Task: estimate the DFT-r2SCAN result for In2NbVO8 (P2) (remark: doubtful).
Answer: mh* (harmonic average over directions) 1.370 m0

Task: estimate the DFT-r2SCAN result for KLiBe2Bi2 (P-3m1).
Answer: mh* (harmonic average over directions) 0.172 m0

Q: What does DFT-PBEsol give for BaLuO6Br (P312) (remark: doubtful)?
A: The mh* (harmonic average over directions) is 4.152 m0.

Task: estimate the DFT-PBEsol result for Sr2SnO3F2 (P4/nmm).
Answer: mh* (harmonic average over directions) 1.409 m0, Hill-averaged shear modulus GH 27.55 GPa, Hill Young's modulus EH 74.78 GPa, elastic stiffness constant C11 147.5 GPa and elastic stiffness constant C12 69.48 GPa

Q: What does optB86b-vdW+SOC give for La2TeH4 (R-3m)?
A: The mh* (harmonic average over directions) is 0.858 m0.

Task: estimate the r2SCAN+D3(BJ) result for Sc2Ga2InN5 (Immm) (remark: doubtful).
Answer: mh* (harmonic average over directions) 0.487 m0

Q: What does DFT-HSE06 give for BeCdSn2As4 (I-42m)?
A: The mh* (harmonic average over directions) is 0.119 m0.

Task: estimate the DFT-PBEsol result for BaBi2Al2O7 (R32) (remark: doubtful).
Answer: mh* (harmonic average over directions) 1.640 m0

Task: estimate the DFT-HSE06 result for Cu3In2ScO6 (C2/m) (remark: doubtful).
Answer: mh* (harmonic average over directions) 2.334 m0

Q: What does MN15-L give for Tl2NaIrF6 (Fm-3m) (remark: doubtful)?
A: The mh* (harmonic average over directions) is 7.478 m0.

Task: estimate the r2SCAN+D3(BJ) result for BiSb3S4Se2 (Cm).
Answer: mh* (harmonic average over directions) 0.764 m0 and maximum zone-centre phonon frequency ω_max of the modelled cell 278.7 1/cm

Q: What does DFT-r2SCAN give for YAlCO (R-3m)?
A: The mh* (harmonic average over directions) is 0.406 m0.

Task: estimate the DFT (LDA) result for CsAgO2 (C2/c).
Answer: mh* (harmonic average over directions) 2.434 m0, Hill-averaged shear modulus GH 11.73 GPa, Hill Young's modulus EH 31.75 GPa, VRH Poisson's ratio 0.354 and polycrystalline longitudinal sound velocity 3.205 km/s

Task: estimate the OFR2 result for GaAlIn2SbAs3 (Pmm2) (remark: doubtful).
Answer: mh* (harmonic average over directions) 0.084 m0

Task: estimate the TASK result for SnHg2MgTe4 (I-4).
Answer: mh* (harmonic average over directions) 0.865 m0

Task: estimate the DFT-PBEsol result for Ba2Ga4Se3STe4 (Pm).
Answer: mh* (harmonic average over directions) 0.576 m0, Hill-averaged shear modulus GH 15.78 GPa, Hill Young's modulus EH 39.73 GPa, maximum zone-centre phonon frequency ω_max of the modelled cell 326.6 1/cm, alloy formation enthalpy from the Cccm parent compounds BaGa2Se2Te2 and BaGa2S2Te2 -0.204 meV/atom and VRH Poisson's ratio 0.259

Task: estimate the DFT-PBEsol result for Pb3S2BrCl (Cm).
Answer: mh* (harmonic average over directions) 0.373 m0, Hill-averaged shear modulus GH 7.47 GPa, Hill Young's modulus EH 19.78 GPa, maximum zone-centre phonon frequency ω_max of the modelled cell 236.0 1/cm, alloy formation enthalpy from the C2/m parent compounds Pb3S2Br2 and Pb3S2Cl2 0.968 meV/atom and VRH Poisson's ratio 0.324

Task: estimate the DFT-PBEsol result for Mg2CdZnTe4 (R3m).
Answer: mh* (harmonic average over directions) 0.280 m0, Hill-averaged shear modulus GH 14.00 GPa, Hill Young's modulus EH 37.61 GPa, elastic stiffness constant C11 61.77 GPa and elastic stiffness constant C12 29.78 GPa

Task: estimate the PBEsol+D3(BJ)+SOC result for NaGaPH (P3m1) (remark: doubtful).
Answer: mh* (harmonic average over directions) 0.311 m0

Q: What does DFT-PBEsol give for Mg2Zn2Se3Te (Cm) (remark: doubtful)?
A: The mh* (harmonic average over directions) is 0.272 m0.

Task: estimate the DFT-r2SCAN result for CsLiPdH2 (I4mm).
Answer: mh* (harmonic average over directions) 0.319 m0

Task: estimate the DFT-PBEsol result for Rb2KI3 (P-3m1).
Answer: mh* (harmonic average over directions) 1.035 m0, Hill-averaged shear modulus GH 5.52 GPa, Hill Young's modulus EH 14.25 GPa, elastic stiffness constant C11 18.43 GPa and elastic stiffness constant C12 6.27 GPa

Q: What does DFT-r2SCAN give for CdZn2SSe2 (I-4m2)?
A: The mh* (harmonic average over directions) is 0.308 m0.

Task: estimate the DFT-PBEsol result for Li5AgH4At2 (C222).
Answer: mh* (harmonic average over directions) 0.396 m0